Within PBEsol, the neutral oxygen vacancy (next to 1 Ge, 1 Hf and 1 Ti) in ordered Hf0.5Ti0.5GeO4 (space group Immm, #71) (36-site supercell, all Δμ = 0 relative to the elemental phases) (remark: doubtful: it includes the strain energy of another functional's geometry) is found to have an E_form of 4.54 eV.